compound; symmetry; case; functional; result
Fe3CoB4; Pm; -; SevenNet-l3i5 (machine-learned potential); ΔEf -0.41 eV atom⁻¹
TiN; Fm-3m; on the lattice of TiC; DFT (PBEsol); "average nearest-neighbor distance ⟨dNN⟩ 2.146 angstrom; average distance from the N site to its 6 nearest neighbors 2.146 angstrom"
Mn2CoO3; P-3m1; -; revPBE; maximum atom-resolved spin moment 4.314 Bohr magnetons
β-Zr; Im-3m; -; SCAN; "DOS within ~0.2 eV of EF 1.778 states/eV per atom; average Fermi velocity 4.107 10⁵ m/s"
ZrTiVN; P-6m2; -3% biaxial strain in the (0001) plane; DFT (r2SCAN); "DOS within ~0.2 eV of EF 0.982 states/eV per atom; strain energy 32.02 meV per atom; ⟨σ∥⟩ (tension positive) -12.05 GPa"
ordered InCl0.5I0.5; Amm2; -1.5% uniaxial strain along [010]; rev-vdW-DF2; "lattice constant a 4.733 angstrom; unit cell dimension b 4.608 angstrom; unit-cell edge length c 12.33 angstrom; mass density 4.840 g/cc; average nearest-neighbor distance ⟨dNN⟩ 3.023 angstrom; shortest I nearest-neighbour distance 3.192 angstrom"
SrNbO3; P4/mbm; +0.8% uniaxial strain along [001]; DFT-LDA; calculated band gap 0.00 eV
MgSc; R-3m; -; DFT (PBE); DOS within ~0.4 eV of EF 1.066 states/eV per atom
TaWNi6; P-6m2; -2.4% biaxial strain in the (0001) plane, other dimensions held; DFT (PBEsol); "DOS within ~0.2 eV of EF 0.499 states/eV per atom; strain energy 28.91 meV per atom; ⟨σ∥⟩ (tension positive) -17.49 GPa"
ordered W0.5Mo0.5O3; Pm; +2.4% uniaxial strain along [010]; rev-vdW-DF2; calculated band gap 1.19 eV
ordered Sn0.5Ge0.25Si0.25; R3m; -; DFT (PBEsol); "DOS within ~0.2 eV of EF 0.199 states/eV per atom; average Fermi velocity 5.100 10⁵ m/s"
MoReSe4; P-6m2; -; rev-vdW-DF2; magnetization M 0.06 μ_B/atom